Compound	Space group	Method	net spin moment [μB/atom]
ZrCoBi	F4̄3m	r²SCANh	0.0
ordered Mg₀.₉₃₇₅Zn₀.₀₆₂₅	P6̄m2	r2SCAN meta-GGA	0.0
Ti₄OsBi₂	I4/mcm	DFT (PBEsol)	0.0
Sr15CaNb8O24N8	Cm	r2SCAN meta-GGA	0.0
cubic perovskite RbPaO₃	-	r²SCAN+rVV10	0.0
Ti₃CN₂	P3̄m1	r2SCAN meta-GGA	0.0
β-barium fluorozirconate	-	r2SCAN meta-GGA	0.0
Gd2BiI2	P-3m1	r²SCAN+rVV10	0.0